First-principles data

Within GGA-PBEsol, the (11-20) facet of Ge$_2$SiC (P3m1, no. 156) (8.7 Å thick) is found to have a surface energy σ of 0.44 J m-2. Within LDA, the (11-20) facet of B$_2$NP (R3m, no. 160) (4.4 Å thick) (remark: doubtful: it includes the strain energy of another functional's geometry) is found to have a surface energy σ of 1.31 J m-2.